Simulation summary

A thin film exposing the (100) face of Ni6 Sc2 Si1 (~8 Å thick, indexed on the ordered crystal's axes, outermost Ni replaced by Co) was studied in GAM (remark: doubtful), where its vacuum work function equals 3.87 eV.